Calculated properties

When a neutral O vacancy (next to 6 Ba) in Ba4RhO6 (space group I4/mmm) (33-atom cell) is calculated with DFT-r2SCAN, the mean outward NN displacement Δr around the defect is 0.130 Å and the maximum host-atom displacement is 0.216 Å.

We ran DFT-r2SCAN on a neutral Vac_Lu center (site 2 of 2) in yttrium lutetium scandium oxide YLu2ScO6 (space group R3, #146) (30-atom supercell) and found that its mean outward NN displacement Δr around the defect is 0.311 Å and its maximum host-atom displacement is 0.357 Å.

We ran DFT-HSE06 on a neutral Vac_O center (site 1 of 3) in strontium tin oxide SrSnO3 (space group P21/m, #11) (30-atom supercell) and found that its mean outward NN displacement Δr around the defect is -0.210 Å and its maximum host-atom displacement is 0.299 Å.

When neutral vanadium on the Sc site in scandium vanadium boride ScV3B8 (space group P6/mmm, #191) (48-atom supercell) is calculated with DFT-r2SCAN, the mean outward NN displacement Δr around the defect is -0.042 Å and the maximum host-atom displacement is 0.050 Å.

When a neutral Vac_Sn center (site 1 of 3) in ordered Sn0.1875Ge0.8125 (space group Cm, #8) (48-atom supercell) is calculated with DFT-r2SCAN, the mean outward NN displacement Δr around the defect is -0.520 Å and the maximum host-atom displacement is 0.593 Å.

We ran DFT-PBEsol on a neutral Fe_Mg center in magnesium lanthanum iron oxide MgLa2FeO6 (space group R-3, #148) (40-atom supercell) and found that its mean outward NN displacement Δr around the defect is -0.051 Å and its maximum host-atom displacement is 0.075 Å.

We ran DFT-r2SCAN on a neutral Vac_Te center (site 1 of 3) in titanium telluride Ti5Te8 (space group C2/m, #12) (26-atom supercell) and found that its mean outward NN displacement Δr around the defect is 0.399 Å and its maximum host-atom displacement is 0.436 Å.

We ran DFT-r2SCAN on a neutral Vac_Pd center (site 4 of 7) in Pd-Ni compound Pd13Ni2 (space group P-1, #2) (30-atom supercell) and found that its mean outward NN displacement Δr around the defect is -0.043 Å and its maximum host-atom displacement is 0.095 Å.